Compound & Case & Theory & Remark & Infrared intensity (per cell, field normal to the surface) [km/mol] \\
\hline
α-cristobalite SiO$_{2}$(101) with a single-silanol density of 4.9 nm⁻² & band of the O-H stretch of OH bonded to Si (one mode per cell) at the reacting site after the step Hf-O-H* + ZrCl4 → Hf-O-ZrCl3* + HCl (earlier: HfCl4 binds at O-H and loses Cl as HCl, then H2O replaces the grafted group's Cl with OH, releasing HCl (three times)), 1.6 nm² cell & r2SCAN+rVV10 & not checked against measurements; the product may have lower forms & 3.6 \\